DFT results

Task: estimate the HSE06 result for Cd2 S3 Te1 Zn2 (No. 156).
Answer: formation energy -0.7 eV per atom

Q: What does MS0 give for FrInTe2 (P63/mmc)?
A: The formation energy is -0.6 eV per atom.

Q: What does PET-OMat-S (machine-learned potential) give for RbCsAg3AuP2 (Cm)?
A: The formation energy is -0.3 eV per atom.

Task: estimate the SCAN result for Ag1 Ga2 Na1 Te4 (No. 82).
Answer: formation energy -0.4 eV per atom

Q: What does r2SCAN give for Pt1 Rh1 (No. 166)?
A: The formation energy is 0.0 eV per atom.

Task: estimate the HSE06 result for Ge1 Pd2 Si1 (No. 99) (remark: doubtful: it includes the strain energy of another functional's geometry).
Answer: formation energy -0.6 eV per atom

Q: What does LDA give for VNi5 (F-43m)?
A: The formation energy is -0.1 eV per atom.

Q: What does optB88-vdW give for Ta4C2PS (P-6m2) (remark: doubtful: it includes the strain energy of another functional's geometry)?
A: The formation energy is -0.8 eV per atom.

Task: estimate the PBEsol result for Ag2 Au2 Ca2 Ge3 Si1 (No. 5).
Answer: formation energy -0.4 eV per atom

Task: estimate the r²SCAN+D3(BJ) result for Re4 S5 Se3 (No. 156).
Answer: formation energy -0.3 eV per atom

Task: estimate the r2SCAN result for vacancy-ordered double perovskite Rb2TiCl6 (Fm-3m).
Answer: formation energy -2.1 eV per atom
In the lab, Rb2TiCl6 (Fm-3m) shows a formation enthalpy of -1767 kJ/mol.

Q: What does r²SCAN+D3(BJ)-ATM give for Al2 Ca1 F2 O8 Si2 Sr1 (No. 5)?
A: The formation energy is -3.4 eV per atom.

Q: What does SevenNet-l3i5 (machine-learned potential) give for Li2AuI (Fm-3m)?
A: The formation energy is -0.6 eV per atom.

Q: What does HSE06 give for Ag2 Al1 F6 Na1 (No. 148)?
A: The formation energy is -2.6 eV per atom.

Task: estimate the r2SCAN result for Ag1 Ni2 V1 (No. 123).
Answer: formation energy 0.1 eV per atom

Task: estimate the r²SCAN+D3(BJ) result for NbReS3Se (P3m1).
Answer: formation energy -0.8 eV per atom

Task: estimate the PET-OMAD-S (machine-learned potential) result for Cu2 Hg1 Se2 Te2 Zr1 (No. 42).
Answer: formation energy -0.3 eV per atom

Q: What does HSE06 give for MgZn2Ga3 (Cmmm)?
A: The formation energy is 0.0 eV per atom.

Task: estimate the HSE06 result for Mg1 Ti1 (No. 187) (remark: doubtful: it includes the strain energy of another functional's geometry).
Answer: formation energy 0.1 eV per atom

Task: estimate the optB86b-vdW result for SrMgZrPt2 (I-4m2).
Answer: formation energy -0.8 eV per atom

Task: estimate the N12 result for LiCd2InSe4 (I-42m).
Answer: formation energy -0.7 eV per atom

Q: What does PBEsol give for Al1 Se2 Sn1 (No. 140)?
A: The formation energy is -0.6 eV per atom.

Task: estimate the PBEsol result for Zn4Pd2GaAl (P-6m2).
Answer: formation energy -0.4 eV per atom

Q: What does LDA give for LiGaSTe (Cc)?
A: The formation energy is -0.8 eV per atom.